| formula | symmetry | case | method | remark | result |
|---|---|---|---|---|---|
| W | Im-3m | Zn on W's site at the 1/2⟨111⟩ screw dislocation, Burgers vector 1/2⟨111⟩, line along ⟨111⟩, one defect per 8.2 Å of line | PBEsol | the same calculation in r2SCAN missed its lab check | defect–dislocation binding energy, positive for attraction 0.73 eV |
| gaseous C6F5 | - | name: pentafluorophenyl radical | ωB97M-V without VV10//ωB97X-D3(BJ) | not checked against measurements | electronic contribution to the mean static polarizability 10.4 Å^3 |
| vacuum-separated Hf0.5Zr0.5O2 (001) slab containing 6 cation planes and constructed from the tetragonal structure (space group P42/nmc) | - | indices in the a, b, c = 3.6, 3.6, 5.2 Å setting, Hf/Zr alternating plane by plane, after adsorption of 1 H2O per side per 26 Å² cell | r²SCAN+rVV10 | not checked against measurements; the film left that phase as it relaxed, and what it became depends on the search; sensitive to the arrangement of H; the k-mesh can miss a band edge | ionization energy of the surface with the higher vacuum level 7.10 eV; ionisation potential referenced to the lower of the two faces' vacuum levels 6.90 eV; EA (higher-vacuum-level surface) 2.72 eV; E_EA on the low-vacuum-level side of the slab 2.52 eV; computed energy band gap (counting any surface states) 4.4 eV |
| GeS2 in non-crystalline form | - | one Ar atom, lowest-energy interstitial site of one cell, centre 3.01 Å from the nearest pristine host atom, shortest contact with the host Ar···S 3.46 Å | r²SCAN on r²SCAN+rVV10 geometries | not checked against measurements; a learned potential made the glass | incorporation energy relative to the isolated gas species (negative if bound) 0.11 eV |
| gas-phase dissociative electron attachment e⁻ + GeHMe2Cl → GeMe2Cl⁻ + H | - | - | PBE0-D3(BJ)//ωB97X-D3(BJ) | not checked against measurements | thermochemical reaction threshold ΔE(0 K) 1.48 eV |
| monoclinic (P21/c) HfO2 with La on 6.25% of the cation sites and compensating vacancies on 1.56% of the O sites | - | clamped to the polar phase's (111) plane at -3% biaxial strain, in its own lowest orientation, one quasi-random Hf30La2O63 cell | r²SCAN+rVV10 | not checked against measurements | computed energy band gap (counting any defect levels) 3.9 eV |
| PtAl | P213, cubic | V_Al center | PBEsol + dilute-defect thermodynamics | not checked against measurements | low-temperature effective formation energy at exact stoichiometry 1.83 eV |
| Al3Sc | Pm-3m, cubic | free-standing (111) nanofilm (thickness 1.89 nm), 8 atomic layers thick, top surface covered by an ordered fluorine overlayer at 3.5 atoms nm⁻² | r2SCAN | - | relaxed interlayer distance between layers 1 and 2 from the top 2.388 Å; relaxed interlayer distance between layers 2 and 3 from the top 2.379 Å; relaxed interlayer distance between layers 3 and 4 from the top 2.365 Å |
| diamond cubic Si | - | Tc_Si center, charge 0, spin 1/2, about D2d symmetry, nucleus: Si with 4 Si at 2.36 Å, 5.93 Å from the atom with the most spin, mean of 4 alike | DD-PBE0 on HSE06 geometries | - | atomic spin population (Voronoi partitioning) 0.004 electrons |
| Zr substituting for Ni at the Σ9 (221)[1-10] symmetric tilt grain boundary in CsCl-type NiAl | - | 1 solute atom per 0.74 nm² | RPBE | not checked against measurements; a lower, rearranged form isn't counted; the cut leaves faces that lie above the crystal's plain ones | change in Griffith work of interfacial separation per solute atom (Rice-Wang, negative if embrittling), solute at the energetically preferred site on either fracture surface -1.17 eV |
| α-quartz SiO2 | P3221, trigonal | Sn_Si–O_i pair, charge +1, spin 1/2, about C1 symmetry, nucleus: Si with 4 O at 1.60 to 1.62 Å, 3.5 Å from the atom with the most spin | r²SCAN on HSE06 geometries | - | atomic spin population (Voronoi partitioning) 0.000 electrons |
| perovskite-type SrTiO3 | - | (001) epitaxial film at a biaxial misfit strain of -3%, I4cm phase, pseudocubic axes chosen so that a ≤ b | PBEsol on r²SCAN+rVV10 geometries | not checked against measurements | average oxygen Born charge along a -3.22 e; site-averaged b-axis Born effective charge of oxygen -3.22 e; average Born effective charge of O along the c axis -2.77 e |